Relaxed structures from a DFT study of Zn on Ga's site next to a vacancy of As in GaAs (F-43m)

They can include metastable forms and reference structures, such as a clean host or a free molecule. Learned potentials proposed many of the starting structures, and made any amorphous part.

A periodic cell (As127Ga127Zn, charge +2), relaxed in HSE06:
255
Lattice="-11.3671 11.3671 11.3671 11.3671 -11.3671 11.3671 11.3671 11.3671 -11.3671" pbc="T T T"
Zn 11.09 11.09 -11.09
Ga 11.388 8.516 -8.516
Ga 8.516 11.388 -8.516
As 7.104 7.104 -7.105
As 12.79 7.092 -7.093
As 9.947 9.947 -7.115
As 7.092 12.79 -7.092
Ga 5.685 5.685 -5.686
Ga 11.365 5.677 -5.677
Ga 17.04 5.69 -5.691
Ga 8.527 8.527 -5.689
Ga 14.204 8.52 -5.677
Ga 5.676 11.365 -5.677
Ga 11.354 11.354 -5.674
Ga 8.52 14.205 -5.677
Ga 5.69 17.04 -5.691
As 7.108 4.265 -4.266
As 12.787 4.26 -4.26
As 18.46 4.265 -4.265
As 4.265 7.108 -4.266
As 9.945 7.106 -4.266
As 15.628 7.103 -4.26
As 7.106 9.946 -4.266
As 12.786 9.943 -4.26
As 4.26 12.788 -4.26
As 9.943 12.786 -4.26
As 7.103 15.628 -4.26
As 4.264 18.46 -4.265
Ga 5.737 2.828 -2.828
Ga 11.373 2.839 -2.84
Ga 17.035 2.843 -2.843
Ga 2.828 5.738 -2.828
Ga 8.535 5.685 -2.841
Ga 14.205 5.683 -2.842
Ga 5.685 8.535 -2.841
Ga 11.366 8.522 -2.841
Ga 2.839 11.374 -2.84
Ga 8.522 11.366 -2.841
Ga 5.682 14.205 -2.842
Ga 2.843 17.035 -2.843
As 4.29 4.29 -1.454
As 7.144 1.42 -1.421
As 12.79 1.419 -1.42
As 18.448 1.419 -1.419
As 9.954 4.267 -1.422
As 15.624 4.263 -1.42
As 1.42 7.144 -1.421
As 7.116 7.117 -1.428
As 12.788 7.104 -1.423
As 9.947 9.947 -1.424
As 4.267 9.955 -1.422
As 1.419 12.79 -1.42
As 7.104 12.788 -1.423
As 4.263 15.624 -1.42
As 1.418 18.448 -1.419
Ga 5.733 0.014 -0.014
Ga 11.372 0 0
Ga 17.04 -0.013 0.013
Ga 14.209 2.838 0.001
Ga 19.842 2.818 0.028
Ga 8.551 2.855 0.011
Ga 0.013 5.733 -0.014
Ga 5.721 5.722 0.021
Ga 11.374 5.687 0.001
Ga 17.036 5.685 0
Ga 8.534 8.534 0.005
Ga 14.208 8.524 -0.007
Ga 2.854 8.551 0.011
Ga 0 11.373 0
Ga 5.687 11.374 0.001
Ga 2.838 14.209 0.001
Ga 8.524 14.208 -0.007
Ga -0.013 17.041 0.013
Ga 5.685 17.037 0
Ga 2.817 19.842 0.028
Ga 3.152 3.153 0.332
As 1.462 -1.435 1.435
As 7.105 -1.425 1.424
As 12.79 -1.42 1.42
As 18.482 -1.42 1.42
As 9.953 1.419 1.423
As 15.627 1.419 1.424
As -1.436 1.463 1.435
As 7.114 4.266 1.426
As 12.788 4.26 1.418
As 18.454 4.274 1.425
As -1.425 7.105 1.424
As 4.265 7.115 1.426
As 9.948 7.106 1.42
As 15.624 7.107 1.419
As 7.105 9.949 1.42
As 12.786 9.944 1.413
As 1.419 9.954 1.423
As -1.421 12.79 1.42
As 4.26 12.788 1.418
As 9.944 12.786 1.413
As 1.419 15.627 1.424
As 7.107 15.624 1.419
As -1.42 18.482 1.42
As 4.274 18.454 1.425
As 4.293 1.374 1.465
As 1.373 4.293 1.466
Ga 5.676 -2.844 2.843
Ga 11.361 -2.833 2.833
Ga 17.055 -2.839 2.839
Ga 8.53 0.003 2.84
Ga 14.208 -0.001 2.844
Ga 11.373 2.841 2.843
Ga 17.044 2.838 2.847
Ga -2.844 5.677 2.844
Ga 14.213 5.675 2.834
Ga 0.002 8.531 2.84
Ga 11.369 8.527 2.836
Ga -2.833 11.362 2.833
Ga 2.84 11.373 2.843
Ga 8.527 11.37 2.836
Ga -0.002 14.208 2.844
Ga 5.674 14.214 2.834
Ga 2.837 17.044 2.847
Ga -2.84 17.056 2.839
Ga 2.817 -0.029 2.891
Ga -0.029 2.817 2.891
Ga 5.72 2.859 2.881
Ga 2.858 5.72 2.881
Ga 8.536 5.692 2.851
Ga 5.692 8.536 2.851
As 12.779 7.089 4.25
As 7.089 12.779 4.249
As 7.102 -4.261 4.26
As 12.795 -4.25 4.25
As 4.274 -1.425 4.28
As 9.946 -1.418 4.261
As 15.632 -1.421 4.261
As 1.418 1.418 4.285
As 7.117 1.412 4.278
As 12.789 1.421 4.262
As -1.426 4.274 4.28
As 4.264 4.265 4.274
As 9.947 4.257 4.259
As 15.626 4.261 4.264
As -4.261 7.102 4.261
As 1.412 7.117 4.278
As 7.106 7.106 4.265
As -1.419 9.947 4.261
As 4.257 9.948 4.259
As 9.942 9.942 4.261
As -4.251 12.795 4.25
As 1.421 12.79 4.262
As -1.422 15.633 4.261
As 4.26 15.626 4.263
Ga 11.345 -5.645 5.645
Ga 14.225 8.485 5.646
Ga -5.646 11.346 5.645
Ga 8.485 14.226 5.646
Ga 8.516 -2.831 5.674
Ga 14.208 -2.832 5.681
Ga 5.685 0 5.697
Ga 11.365 0.007 5.68
Ga 2.843 2.843 5.699
Ga 8.532 2.846 5.692
Ga 14.208 2.838 5.684
Ga 0 5.685 5.697
Ga 5.69 5.69 5.694
Ga 11.367 5.67 5.682
Ga -2.831 8.516 5.675
Ga 2.846 8.533 5.692
Ga 8.523 8.523 5.69
Ga 0.007 11.366 5.68
Ga 5.669 11.367 5.682
Ga -2.832 14.208 5.681
Ga 2.838 14.209 5.684
As 12.82 -7.077 7.076
As 9.941 -4.252 7.101
As 7.107 -1.419 7.11
As 12.789 -1.412 7.1
As 4.263 1.42 7.11
As 9.948 1.421 7.107
As 1.42 4.263 7.11
As 7.103 4.26 7.106
As 12.787 4.257 7.104
As -1.419 7.107 7.11
As 4.259 7.103 7.106
As 9.941 7.087 7.093
As -4.253 9.941 7.101
As 1.421 9.949 7.107
As 7.087 9.942 7.093
As 12.741 9.901 7.073
As 9.901 12.741 7.073
As -7.077 12.82 7.076
As -1.413 12.789 7.1
As 4.257 12.787 7.104
Ga 11.034 -8.214 8.213
Ga -8.214 11.034 8.213
Ga 8.485 -5.646 8.508
Ga 5.674 -2.834 8.52
Ga 11.356 -2.815 8.512
Ga 2.838 -0.001 8.525
Ga 8.524 0.006 8.526
Ga -0.002 2.838 8.525
Ga 5.682 2.842 8.529
Ga 11.365 2.842 8.529
Ga -2.834 5.675 8.52
Ga 2.842 5.683 8.529
Ga 8.52 5.677 8.529
Ga -5.647 8.485 8.508
Ga 0.006 8.524 8.526
Ga 5.677 8.52 8.529
Ga 11.338 8.475 8.55
Ga 8.475 11.338 8.55
Ga -2.816 11.356 8.512
Ga 2.842 11.366 8.529
As 4.259 -1.418 9.946
As 9.943 -1.414 9.948
As 1.419 1.419 9.944
As 7.104 1.423 9.946
As -1.419 4.26 9.946
As 4.26 4.26 9.946
As 9.943 4.26 9.948
As 1.422 7.105 9.946
As 7.092 7.092 9.944
As -1.414 9.944 9.948
As 4.26 9.943 9.948
As 9.932 9.932 9.905
As 9.901 -7.074 9.992
As 7.089 -4.25 9.955
As -4.25 7.089 9.955
As -7.074 9.901 9.993
Ga 8.516 8.516 11.346
Ga 8.527 -2.837 11.364
Ga 0 0 11.361
Ga 5.687 -0.002 11.36
Ga 2.839 2.839 11.36
Ga 8.522 2.841 11.368
Ga -0.002 5.687 11.36
Ga 5.677 5.677 11.368
Ga -2.837 8.527 11.364
Ga 2.841 8.523 11.368
As 7.105 -1.421 12.785
As 4.267 1.422 12.779
As 1.422 4.267 12.779
As 7.106 4.266 12.788
As -1.421 7.106 12.785
As 4.265 7.106 12.788
Ga 5.692 -2.851 14.198
Ga 2.854 -0.011 14.182
Ga 5.685 2.841 14.199
Ga -0.011 2.855 14.182
Ga -2.851 5.692 14.198
Ga 2.841 5.685 14.199
As 4.265 -1.426 15.619
As 1.42 1.42 15.589
As -1.426 4.266 15.619
As 4.265 4.266 15.626
Ga 0.013 0.014 17
Ga 2.828 2.828 16.996

A periodic cell (As127Ga127Zn), relaxed in r2SCAN:
255
Lattice="-11.3357 11.3357 11.3357 11.3357 -11.3357 11.3357 11.3357 11.3357 -11.3357" pbc="T T T"
Ga 11.356 8.507 -8.5
Ga 8.505 11.358 -8.5
As 7.088 7.09 -7.09
As 12.755 7.079 -7.076
As 9.92 9.921 -7.088
As 7.077 12.757 -7.076
Ga 8.504 8.505 -5.673
Ga 14.175 8.493 -5.66
Ga 11.326 11.327 -5.655
Ga 8.492 14.177 -5.66
As 9.916 7.083 -4.253
As 7.082 9.918 -4.253
As 12.754 9.912 -4.246
As 9.911 12.756 -4.246
Ga 8.501 5.662 -2.84
Ga 14.174 5.66 -2.832
Ga 5.66 8.503 -2.84
Ga 11.335 8.495 -2.833
Ga 8.494 11.336 -2.833
Ga 5.659 14.176 -2.832
As 4.27 4.272 -1.455
As 7.079 1.418 -1.42
As 12.754 1.416 -1.414
As 9.918 4.246 -1.422
As 15.593 4.247 -1.417
As 7.086 7.087 -1.426
As 12.755 7.08 -1.418
As 4.244 9.919 -1.422
As 9.916 9.917 -1.421
As 1.414 12.755 -1.414
As 7.079 12.757 -1.418
As 4.246 15.595 -1.417
Ga 17.015 0.005 -0.002
Ga 8.502 2.829 -0.005
Ga 14.174 2.836 0.003
Ga 5.685 5.686 0.015
Ga 11.337 5.662 -0.005
Ga 2.827 8.504 -0.005
Ga 8.502 8.503 0
Ga 5.66 11.338 -0.005
Ga 11.333 11.335 -0.003
Ga 2.835 14.175 0.003
Ga 0.003 17.017 -0.001
Ga 3.051 3.052 0.218
As 1.442 -1.415 1.425
As 12.752 -1.421 1.421
As 18.433 -1.411 1.414
As -1.416 1.443 1.425
As 4.261 1.379 1.448
As 9.917 1.414 1.416
As 15.591 1.418 1.417
As 7.089 4.248 1.418
As 1.378 4.262 1.447
As 12.755 4.256 1.421
As 4.247 7.09 1.418
As 9.919 7.079 1.408
As 1.412 9.918 1.415
As 7.078 9.92 1.408
As -1.423 12.753 1.421
As 4.254 12.756 1.421
As 1.417 15.593 1.417
As -1.413 18.435 1.414
Ga 17.011 -2.826 2.826
Ga 8.492 -0.005 2.823
Ga 14.172 0.001 2.832
Ga 11.337 2.833 2.83
Ga 17.011 2.84 2.829
Ga 8.506 5.671 2.836
Ga 14.17 5.681 2.842
Ga -0.007 8.494 2.823
Ga 5.669 8.507 2.836
Ga 11.337 8.497 2.822
Ga 2.831 11.338 2.83
Ga 8.496 11.338 2.822
Ga 0 14.173 2.832
Ga 5.68 14.171 2.842
Ga -2.828 17.013 2.826
Ga 2.838 17.013 2.829
Ga 2.807 -0.024 2.871
Ga -0.025 2.809 2.871
Ga 5.682 2.848 2.857
Ga 2.846 5.683 2.857
As 9.912 -1.423 4.248
As 15.587 -1.418 4.248
As 12.753 1.418 4.248
As 9.921 4.249 4.247
As 15.589 4.259 4.25
As 7.081 7.083 4.247
As -1.424 9.914 4.248
As 4.247 9.922 4.246
As 9.904 9.906 4.22
As 1.416 12.755 4.248
As -1.42 15.588 4.248
As 4.257 15.59 4.25
As 4.261 -1.422 4.264
As 1.414 1.415 4.276
As 7.088 1.408 4.258
As -1.423 4.262 4.264
As 4.249 4.251 4.266
As 1.406 7.089 4.258
As 12.753 7.106 4.263
As 7.104 12.754 4.262
Ga 11.308 11.31 5.642
Ga 8.508 -2.849 5.673
Ga 14.167 -2.836 5.66
Ga 5.673 -0.01 5.682
Ga 11.332 0 5.661
Ga 16.996 0.001 5.67
Ga 2.831 2.832 5.686
Ga 8.505 2.838 5.67
Ga 14.17 2.839 5.664
Ga -0.011 5.674 5.682
Ga 5.672 5.673 5.676
Ga 11.336 5.67 5.662
Ga -2.851 8.51 5.672
Ga 2.836 8.507 5.67
Ga 8.5 8.502 5.661
Ga -0.002 11.333 5.661
Ga 5.668 11.338 5.661
Ga -2.838 14.168 5.66
Ga 2.837 14.171 5.664
Ga -0.001 16.998 5.67
As 4.262 -4.262 7.089
As 9.932 -4.273 7.09
As 15.586 -4.254 7.077
As 7.097 -1.428 7.091
As 12.749 -1.418 7.079
As 4.255 1.413 7.092
As 9.921 1.416 7.084
As 15.581 1.419 7.086
As -4.264 4.263 7.089
As 1.411 4.256 7.092
As 7.087 4.25 7.087
As 12.754 4.256 7.082
As -1.43 7.099 7.091
As 4.249 7.088 7.087
As 9.918 7.081 7.071
As -4.274 9.933 7.09
As 1.415 9.922 7.084
As 7.08 9.92 7.071
As -1.42 12.751 7.079
As 4.255 12.756 7.082
As -4.256 15.587 7.077
As 1.418 15.582 7.086
Ga 8.599 -5.769 8.512
Ga 14.141 -5.664 8.471
Ga 5.703 -2.871 8.506
Ga 11.336 -2.837 8.498
Ga 2.84 -0.012 8.506
Ga 8.507 -0.002 8.504
Ga 14.161 0.002 8.499
Ga -0.013 2.842 8.506
Ga 5.671 2.834 8.505
Ga 11.338 2.84 8.499
Ga -2.872 5.705 8.506
Ga 2.832 5.672 8.505
Ga 8.505 5.673 8.499
Ga 14.158 5.681 8.508
Ga -0.004 8.508 8.504
Ga 5.671 8.507 8.499
Ga 11.325 8.508 8.486
Ga -5.77 8.6 8.512
Ga -2.838 11.338 8.498
Ga 2.838 11.34 8.499
Ga 8.506 11.327 8.486
Ga -5.666 14.143 8.471
Ga 0.001 14.162 8.499
Ga 5.68 14.16 8.508
As 10.084 -7.264 9.867
As 7.141 -4.31 9.909
As 12.752 -4.255 9.916
As 4.271 -1.438 9.913
As 9.92 -1.422 9.92
As 1.414 1.416 9.915
As 7.089 1.416 9.919
As -1.439 4.273 9.913
As 4.249 4.251 9.917
As 9.924 4.257 9.916
As -4.311 7.143 9.909
As 1.414 7.091 9.919
As 7.08 7.082 9.915
As 12.748 7.104 9.919
As -1.423 9.922 9.92
As 4.255 9.926 9.916
As 9.912 9.914 9.88
As -7.265 10.085 9.868
As 7.102 12.75 9.918
Ga 8.535 -8.498 11.325
Ga 5.677 -5.669 11.334
Ga 11.318 -5.698 11.288
Ga 2.837 -2.835 11.332
Ga 8.505 -2.849 11.331
Ga 5.671 -0.006 11.332
Ga 11.33 0.001 11.337
Ga -2.837 2.839 11.332
Ga 2.832 2.833 11.331
Ga 8.508 2.838 11.33
Ga -5.671 5.678 11.335
Ga -0.007 5.672 11.332
Ga 5.667 5.668 11.332
Ga -8.5 8.536 11.325
Ga -2.851 8.506 11.331
Ga 2.836 8.509 11.33
Ga 8.507 8.508 11.312
Ga -5.699 11.32 11.289
Ga 0 11.332 11.337
Zn 11.117 11.119 11.541
As 7.096 -7.086 12.737
As 9.925 -4.274 12.738
As 4.254 -4.25 12.749
As 1.418 -1.417 12.745
As 7.087 -1.425 12.748
As -1.418 1.42 12.745
As 4.252 1.415 12.744
As -4.251 4.255 12.749
As 1.413 4.253 12.744
As 7.093 4.255 12.744
As -7.087 7.097 12.738
As -1.426 7.088 12.748
As 4.254 7.094 12.744
As -4.275 9.926 12.738
Ga 8.496 -5.67 14.166
Ga 5.663 -2.83 14.17
Ga 2.826 0.009 14.166
Ga 8.49 -0.001 14.174
Ga 0.008 2.827 14.166
Ga 5.676 2.835 14.152
Ga -2.831 5.664 14.17
Ga 2.833 5.678 14.152
Ga -5.671 8.498 14.166
Ga -0.002 8.492 14.174
As 7.08 -4.247 15.585
As 4.241 -1.409 15.584
As 1.416 1.417 15.589
As 7.064 1.416 15.595
As -1.41 4.243 15.584
As 4.264 4.266 15.551
As -4.248 7.082 15.586
As 1.415 7.066 15.595
Ga 5.657 -5.651 17.01
Ga 2.824 -2.792 17.029
Ga 5.63 0.006 17.023
Ga -2.794 2.825 17.028
Ga 2.861 2.863 16.971
Ga 0.005 5.632 17.022
Ga -5.652 5.659 17.01
Ga 5.668 5.67 16.988
As 4.233 -4.228 18.427
As 1.394 -1.364 18.444
As -1.366 1.396 18.444
As 4.19 1.428 18.437
As -4.23 4.234 18.427
As 1.426 4.192 18.437
Ga 2.469 0.359 19.907
Ga 0.359 2.468 19.906

A periodic cell (As127Ga127Zn), relaxed in HSE06:
255
Lattice="-11.3671 11.3671 11.3671 11.3671 -11.3671 11.3671 11.3671 11.3671 -11.3671" pbc="T T T"
As 9.951 9.947 -7.122
Ga 8.536 8.532 -5.696
Ga 14.205 8.524 -5.687
Ga 11.363 11.367 -5.696
Ga 8.521 14.205 -5.692
As 12.785 4.259 -4.259
As 4.276 7.111 -4.275
As 9.944 7.103 -4.267
As 7.11 9.948 -4.27
As 12.781 9.945 -4.268
As 7.097 15.63 -4.265
Ga 17.033 2.871 -2.853
Ga 11.366 2.839 -2.839
Ga 2.852 5.694 -2.848
Ga 8.525 5.681 -2.846
Ga 14.203 5.688 -2.844
Ga 5.693 8.529 -2.847
Ga 11.363 8.525 -2.846
Ga 2.845 11.365 -2.846
Ga 8.524 11.371 -2.847
Ga 5.672 14.217 -2.842
As 7.099 1.422 -1.421
As 12.79 1.421 -1.417
As 18.457 1.459 -1.381
As 4.272 4.275 -1.424
As 9.945 4.262 -1.42
As 15.624 4.274 -1.41
As 1.429 7.111 -1.423
As 7.111 7.108 -1.422
As 12.784 7.106 -1.419
As 4.269 9.946 -1.424
As 9.948 9.951 -1.422
As 1.422 12.781 -1.423
As 7.101 12.793 -1.423
As 4.244 15.641 -1.421
Ga 11.367 0.002 0.005
Ga 2.841 2.849 -0.021
Ga 8.523 2.841 0
Ga 14.218 2.832 0.007
Ga 0.01 5.699 0.01
Ga 5.692 5.689 0
Ga 11.37 5.678 0.002
Ga 2.85 8.529 0
Ga 8.534 8.524 -0.001
Ga 14.203 8.529 0.004
Ga 0.002 11.365 0.002
Ga 5.691 11.363 -0.002
Ga 2.848 14.197 -0.002
Ga 0.029 17.021 0.029
Ga 5.683 17.045 -0.001
Ga 2.839 19.877 0.012
Zn 0.219 0.211 0.219
As 12.795 -1.418 1.418
As 4.249 1.42 1.416
As 9.947 1.426 1.426
As 15.656 1.407 1.413
As 21.284 1.438 1.427
As 1.42 4.262 1.42
As 7.104 4.261 1.423
As 12.794 4.261 1.428
As -1.423 7.111 1.429
As 4.266 7.104 1.423
As 9.949 7.099 1.424
As 15.616 7.113 1.434
As 1.423 9.943 1.423
As 7.111 9.943 1.422
As -1.423 12.781 1.422
As 4.27 12.78 1.421
As 1.437 15.597 1.437
As 4.269 18.458 1.422
As 1.433 21.273 1.433
Ga 11.371 -2.838 2.835
Ga 2.838 -0.023 2.838
Ga 8.522 -0.005 2.835
Ga 14.227 -0.003 2.838
Ga 19.889 -0.01 2.808
Ga -0.021 2.849 2.841
Ga 5.676 2.835 2.835
Ga 17.054 2.84 2.847
Ga 2.84 5.681 2.84
Ga 8.528 5.677 2.846
Ga 5.691 8.521 2.842
Ga 11.366 8.522 2.846
Ga -2.846 11.365 2.845
Ga 2.841 11.368 2.841
Ga 8.531 11.364 2.841
Ga -0.002 14.197 2.848
Ga 5.682 14.212 2.837
Ga 2.844 17.044 2.844
Ga 0.012 19.877 2.839
Ga 11.369 2.847 2.852
Ga -2.848 5.694 2.852
Ga 14.202 5.69 2.859
Ga 0 8.528 2.85
As 15.692 -1.43 4.204
As 1.416 1.42 4.249
As -1.421 15.641 4.244
As 7.106 -4.259 4.261
As 4.268 -1.424 4.268
As 9.949 -1.419 4.257
As 7.101 1.413 4.254
As 12.797 1.418 4.259
As 18.474 1.407 4.251
As -1.425 4.275 4.272
As 4.259 4.259 4.259
As 9.948 4.271 4.282
As 15.627 4.263 4.267
As -4.275 7.111 4.276
As 1.423 7.104 4.266
As 7.105 7.098 4.268
As 12.774 7.111 4.287
As -1.424 9.946 4.269
As 4.26 9.939 4.26
As 9.947 9.945 4.268
As 1.421 12.78 4.27
As 7.108 12.791 4.259
As 4.266 15.627 4.266
As 1.422 18.458 4.269
Ga 14.248 -2.835 5.646
Ga 5.679 -5.673 5.679
Ga 11.378 -5.666 5.678
Ga 8.527 -2.836 5.68
Ga 5.685 -0.003 5.685
Ga 11.375 -0.003 5.68
Ga 17.053 0 5.674
Ga 2.835 2.835 5.676
Ga 8.526 2.825 5.674
Ga 14.206 2.843 5.688
Ga 0 5.689 5.692
Ga 5.682 5.669 5.682
Ga 11.362 5.701 5.719
Ga 17.034 5.691 5.694
Ga -2.847 8.529 5.693
Ga 2.842 8.521 5.691
Ga 8.554 8.496 5.68
Ga 11.384 11.319 5.717
Ga -0.002 11.363 5.691
Ga 5.664 11.383 5.664
Ga -2.842 14.217 5.672
Ga 2.837 14.212 5.682
Ga -0.001 17.045 5.683
Ga 14.107 8.538 5.789
As 7.106 -7.087 7.106
As 12.794 -7.088 7.093
As 4.26 -4.259 7.106
As 9.952 -4.253 7.1
As 7.106 -1.421 7.106
As 12.811 -1.426 7.083
As -1.421 1.422 7.099
As 4.254 1.413 7.101
As 9.95 1.413 7.103
As 15.63 1.418 7.101
As 7.09 4.226 7.09
As 1.423 4.261 7.104
As 12.781 4.26 7.114
As -1.422 7.108 7.111
As 4.268 7.098 7.105
As 15.607 7.112 7.123
As -4.27 9.948 7.11
As 1.422 9.943 7.111
As 7.082 9.909 7.082
As -1.423 12.793 7.101
As 4.259 12.791 7.108
As -4.265 15.63 7.097
As 9.933 7.117 7.162
As 12.616 9.894 7.291
Ga 8.289 11.609 8.289
Ga 8.527 -5.662 8.527
Ga 5.68 -2.836 8.527
Ga 11.38 -2.836 8.518
Ga 2.835 -0.005 8.522
Ga 8.527 -0.003 8.527
Ga 0 2.841 8.523
Ga 5.674 2.825 8.526
Ga 11.359 2.838 8.533
Ga 8.496 5.648 8.496
Ga -2.846 5.681 8.525
Ga 2.846 5.677 8.528
Ga 14.17 5.708 8.536
Ga -5.696 8.532 8.536
Ga -0.001 8.524 8.535
Ga -2.847 11.371 8.524
Ga 2.841 11.364 8.531
Ga -5.692 14.205 8.521
Ga 11.393 -8.483 8.552
Ga 5.68 8.496 8.554
Ga 11.006 8.577 8.895
As 9.949 -7.075 9.949
As 4.257 -1.419 9.949
As 9.948 -1.424 9.948
As 1.426 1.426 9.947
As 7.103 1.413 9.95
As -1.42 4.262 9.945
As 4.282 4.271 9.948
As 9.947 4.265 9.947
As -4.267 7.103 9.944
As 1.424 7.1 9.949
As 7.162 7.117 9.933
As 4.268 9.945 9.947
As -1.423 9.951 9.948
As 7.1 -4.253 9.952
As 12.74 7.124 9.972
As -7.123 9.947 9.951
Ga 8.895 8.577 11.006
Ga 8.552 -8.483 11.393
Ga 5.677 -5.666 11.378
Ga 8.518 -2.836 11.38
Ga 0.005 0.002 11.367
Ga 5.68 -0.003 11.375
Ga -2.839 2.839 11.366
Ga 2.852 2.847 11.369
Ga 8.533 2.838 11.359
Ga 0.002 5.678 11.37
Ga 5.719 5.701 11.362
Ga -2.846 8.525 11.363
Ga 2.846 8.522 11.366
Ga 5.717 11.319 11.384
Ga -5.696 11.367 11.363
As 7.291 9.894 12.616
As 9.972 7.124 12.74
As 7.093 -7.088 12.794
As 1.418 -1.418 12.795
As 7.083 -1.426 12.811
As -1.417 1.421 12.79
As 4.259 1.418 12.797
As -4.259 4.259 12.785
As 1.428 4.261 12.794
As 7.114 4.26 12.781
As -1.419 7.106 12.784
As 4.287 7.111 12.774
As -4.268 9.945 12.781
Ga 5.789 8.538 14.107
Ga 5.646 -2.835 14.248
Ga 2.838 -0.003 14.227
Ga 0.007 2.832 14.218
Ga 5.688 2.843 14.206
Ga -2.844 5.688 14.203
Ga 2.859 5.69 14.202
Ga 8.536 5.708 14.17
Ga -5.687 8.524 14.205
As 7.101 1.418 15.63
As -1.41 4.274 15.624
As 4.267 4.263 15.627
As 1.434 7.113 15.616
As 7.123 7.112 15.607
As 4.204 -1.43 15.692
As 1.414 1.407 15.656
Ga -2.853 2.871 17.033
Ga 5.694 5.691 17.034
Ga 5.674 0 17.053
Ga 2.847 2.84 17.054
As 4.251 1.407 18.474
As -1.381 1.459 18.457
Ga 2.808 -0.01 19.889
As 1.427 1.438 21.284
